DFT results

With r2SCAN, we obtain for Co3Ge (Pm-3m) a magnetic moment per atom of 1.20 μB/atom. Calculations on B7AsO12 (P21/c) with r2SCAN yield a volume of 13.2 Å^3/atom. With r2SCAN+rVV10, we obtain for ordered CsTe0.75Se0.25 (P2/m) a ρ of 4.88 g cm⁻³, a decomposition energy ΔE_d (compound minus competing phases) of 7 meV per atom and a cohesive energy of the solid of 2.78 eV per atom. With HSE06+D3, we obtain for MgCuBi (F-43m) a ρ of 8.14 g cm⁻³. With r2SCAN, we obtain for BaLa2O4 (Cmcm) a formation enthalpy of -3.39 eV per atom. With r2SCAN, we obtain for InNb8O14 (Pbam) (remark: the magnetic order is undecided) a largest atom-resolved magnetic moment of 0.06 μ_B, a magnetisation μ_0M of 0.04 T, an unsigned degree of spin polarisation at E_F of 65 % and a FM stabilisation energy against the most favourable competing order of 4 meV per magnetic atom. With r2SCAN+rVV10, we obtain for HgAl2S4 (Pc) a formation enthalpy of -0.98 eV per atom. Calculations on CeUSb2 (R-3m) with r2SCAN yield a mean E_vac for a set of vacancies of 2.66 eV.